DFT results

GGA-PBE run on SnPdAg2 (space group Pm), uniaxial [001] strain of -2% finished: electronic DOS in a window of about ±0.2 eV centered on the Fermi energy = 0.384 states/eV per atom, elastic strain energy = 1.916 meV/atom, axial stress under uniaxial loading (tensile positive) = -1.717 GPa
PET-MAD-S 1.6 (machine-learned potential) run on Ga3As2Sb (space group I-4m2) finished: ΔE_f = -0.4 eV/atom
PBE0@PBE run on GeSiO4 (space group F-43m) finished: calculated direct band gap = 6.983 eV
GLLB-SC run on alpha-cesium tin bromide, biaxial ε_∥ = -0.5%, (110) plane finished: m_e* = 0.16 m_0